DFT results

ScAl3C3 (space group No. 194) was studied in r2SCAN, where its largest linear electro-optic coefficient equals 0.00 pm/V, its largest EO figure of merit n³r equals 0.00 pm/V and its maximum electro-optic figure of merit n³r/ε (ε along the field) equals 0.00 pm/V.
Within r2SCAN, ZnPtIrO6 (space group No. 163) (temp. 600 K) is found to have a phonon frequency at 50% of cumulative κ_lat (grain size 100 nm) of 78 1/cm and a phonon frequency at 90% of cumulative κ_lat (grain size 100 nm) of 293 1/cm.
Within r2SCAN, ruthenium disulfide (RuS2) (space group No. 58) is found to have a Ru-projected ⟨ωph⟩ of 219 1/cm and a S-projected ⟨ωph⟩ of 341 1/cm.
Within r2SCAN, Ba5Ru2O9Br2 (space group P63/mmc) (at 600 K) is found to have an a-axis lattice thermal conductivity of a single 100 nm grain of 0.83 W/(m·K), a lattice thermal conductivity along the b axis within a single 100 nm grain of 0.83 W/(m·K) and a κL along c in a single 100 nm grain of 0.44 W/(m·K).
SrRh2B2 (space group Fddd) was studied in r2SCAN, where its one-dimensional r.m.s. amplitude of vibration of strontium atoms at 0 K equals 0.041 Å, its one-dimensional r.m.s. amplitude of vibration of rhodium atoms at 0 K equals 0.032 Å and its one-dimensional r.m.s. amplitude of vibration of boron atoms at 0 K equals 0.061 Å.
Within r2SCAN+rVV10, CsSr2Cl5 (space group No. 71) is found to have a square root of the a-axis mean-square displacement of Cl at 298 K of 0.153 Å, a root mean square displacement (RMSD) of Cl along the crystallographic b axis at 298 K of 0.138 Å and an rms displacement of Cl along c at 298 K of 0.132 Å.
N-type conduction in wurtzite-stannite Cu2HgGeS4 (space group No. 31) was studied in r2SCAN + SOC (remark: The undoped crystal's own electrons and holes change the coefficient by 10 μV/K or more up to 10¹⁸ per cm³ at 600 K and up to 10¹⁹ at 900 K, and the second set's often at heavier doping and lower temperature too. Those values hang on the gap, and on giving electrons and holes the same relaxation time. r2SCAN usually makes a gap too narrow. HSE06 gives these bands a gap of 1.18 eV), where its Seebeck coefficient at 900 K and a carrier concentration of 1e+18 cm⁻³ equals -175 μV K⁻¹, its Seebeck coefficient at 900 K and a carrier concentration of 1e+19 cm⁻³ equals -174 μV K⁻¹ and its Seebeck coefficient at 900 K and a carrier concentration of 1e+20 cm⁻³ equals -83 μV K⁻¹.
Within HSE06 + SOC, Ba4Bi2O (space group I4mm) is found to have an undoped conductivity σ along lattice vector a divided by scattering time τ at 300 K of 0.00012 ×10¹⁸ per Ω m s, an undoped conductivity σ along lattice vector a divided by scattering time τ at 600 K of 0.035 ×10¹⁸ per Ω m s, an undoped conductivity σ along lattice vector a divided by scattering time τ at 900 K of 0.29 ×10¹⁸ per Ω m s, an intrinsic σ/τ along c at 300 K of 1.3e-05 ×10¹⁸ per Ω m s, an intrinsic σ/τ along c at 600 K of 0.0039 ×10¹⁸ per Ω m s and an intrinsic σ/τ along c at 900 K of 0.034 ×10¹⁸ per Ω m s.
Within r2SCAN, CrV4S8 (space group No. 194) is found to have a mean vibrational frequency of 283 1/cm, a Debye temperature from the first moment of the phonon density of states of 543 K, a maximum phonon gap of 0 1/cm, an E_ZPE of 52.7 meV/atom and a specific heat at constant volume at 298 K of 0.537 J/g·K.
GaCrO3 (space group No. 15) was studied in r2SCAN+U, where its phonon free energy Fph(50 K) equals 77 meV/atom, its phonon free energy Fph(100 K) equals 76 meV/atom, its phonon free energy Fph(200 K) equals 70 meV/atom, its phonon free energy Fph(298 K) equals 57 meV/atom, its phonon free energy Fph(600 K) equals -15 meV/atom and its phonon free energy Fph(1000 K) equals -165 meV/atom.
N-type conduction in π-yttrium borate was studied in r2SCAN + SOC, where its maximum S²σ/τ at 300 K equals 14 ×10¹⁰ W/(m K² s), its maximum S²σ/τ at 600 K equals 26 ×10¹⁰ W/(m K² s) and its maximum S²σ/τ at 900 K equals 35 ×10¹⁰ W/(m K² s).
Cu3Au-type Ni3Sn was studied in PBEsol + SOC, where its Drude plasma frequency equals 1.7 eV, its rms Fermi velocity equals 0.13 ×10⁶ m/s, its sum of the spin-up and spin-down DOS at the Fermi energy equals 0.78 per eV per atom, its λe-ph equals 0.11, its λtr equals 0.14 and its energy below which phonons contribute 50% of the transport coupling constant λtr equals 17 meV.